Computed values

Task: estimate the PBEsol on HSE06 geometries result for a vanadium substitutional in germanium (at the measured lattice, charge -1, spin 1, about Td symmetry, nucleus: V with 4 Ge at 2.46 to 2.47 Å, part of the defect and with the most spin) (remark: transition-metal guests' couplings missed their lab check; the orbital term is left out, and may be large).
Answer: Fermi contact contribution to the ⁵¹V hyperfine coupling -33.3 MHz and ⁵¹V anisotropic hyperfine coupling constant b (A_∥ = A_iso + 2b) 0.00 MHz

Q: What does PBEsol on HSE06 geometries give for a pair made of vanadium incorporated on the Si sublattice and a F interstitial in 4H-silicon carbide (4H polytype, charge -1, spin 1/2, on the hexagonal site of Si, about Cs symmetry, nucleus: V with 1 F at 1.89 Å and 4 C at 1.99 to 2.03 Å, part of the defect and with the most spin) (remark: transition-metal guests' couplings missed their lab check; a mean over unlike nuclei or directions; the orbital term is left out, and may be large)?
A: The Fermi contact contribution to the ⁵¹V hyperfine coupling is -65.5 MHz and the ⁵¹V anisotropic hyperfine coupling constant b (A_∥ = A_iso + 2b) is -74.5 MHz.